First-principles data

crystal  space group  system  theory  E_form [eV/atom]
Rh₇Al  Fm3̄m, cubic  -  r2SCAN  -0.28
ordered Zr₀.₁₂₅Ti₀.₈₇₅O₂  Immm, orthorhombic  -  r2SCANh  -3.38
LaCu₃  Cmcm, orthorhombic  -  r2SCAN  -0.14
Bi₇AlV₂₄O₇₂  C2, monoclinic  -  r2SCAN  -2.30
Ba₂CuO₃  Immm, orthorhombic  -  r2SCAN+U  -2.25
Ba7PbBi2O2  I4/mmm  -  r2SCAN  -1.66
Ca3Pd2Zn3  Cmcm  -  r2SCAN  -0.54
Be₁₅MoO₁₆  I4̄3m, cubic  spin-restricted  r2SCAN  -2.65